Computed values

Task: estimate the DFT-PBEsol result for the Li interstitial in indium monoarsenide (defect charge of +1).
Answer: d(Li–As) for the 4 closest As atoms 2.65 Å and d(Li–In) for the 6 closest In atoms 3.13 Å